crystal & system & theory & ΔE$_{def}$(sheet) [eV] \\
\hline
one Nb atom on free-standing monolayer 1T-SnS2 with one S vacancy in the upper face & at the transition state for passing through & r²SCAN+rVV10 & 2.71 \\